We ran r2SCAN+SOC on a mercury substitutional on aluminum (site 2 of 6) in trigonal AgCu3Al6 in No. 156 (1/18 substitution) and found that its substitution energy is 0.31 eV.
We ran SevenNet-0 (machine-learned potential) on a molybdenum substitutional on silver in chalcopyrite AgGaTe2 (1/8 substitution) and found that its substitution energy is 1.77 eV.
When a nitrogen substitutional on oxygen in trigonal Zr2O in No. 164 (1/9 substitution) is calculated with rMS-RPBEl (remark: doubtful: it includes the strain energy of another functional's geometry), the substitution energy is 1.42 eV.
When a zinc substitutional on platinum (4-fold site) in orthorhombic Sr2IrPt3Al4 in No. 21 (1/9 substitution) is calculated with PBEsol, the substitution energy is 2.07 eV.
We ran HSE06 on a rhenium substitutional on tantalum in monoclinic GdTaO4 in No. 13 (1/4 substitution) and found that its substitution energy is 5.89 eV.
We ran r2SCAN+rVV10 on a phosphorus substitutional on nitrogen (next to 6 Ta) in trigonal Ta2NbCN2 in No. 156 (1/8 substitution) (remark: doubtful: it includes the strain energy of another functional's geometry) and found that its substitution energy is 3.00 eV.
We ran PBEsol on a cadmium substitutional on gold in monoclinic Au4Ag in No. 12 (1/24 substitution) and found that its substitution energy is -0.43 eV.
When Sb substituting for Sn (6-fold site) in CuMn2Sn2 in P2/c (1 in 12) is calculated with r2SCAN, the substitution energy is -0.12 eV.
We ran LDA on an antimony substitutional on tantalum in 2H-TaSe2 in No. 194 (1/8 substitution) (remark: doubtful: it includes the strain energy of another functional's geometry) and found that its substitution energy is 3.47 eV.
We ran PBEsol on Sr substituting for Rb in RbNa2Au3Bi2 in R-3m (1 in 4) and found that its substitution energy is -0.69 eV.
We ran HSE06 on an antimony substitutional on arsenic in tetragonal LaAsO4 in No. 88 (1/10 substitution) (remark: doubtful: two programs disagree under PBEsol) and found that its substitution energy is 0.81 eV.
We ran LDA on a silver substitutional on copper in stannite-type Cu2MnGeSe4 (1/8 substitution) (remark: doubtful: it includes the strain energy of another functional's geometry) and found that its substitution energy is 0.38 eV.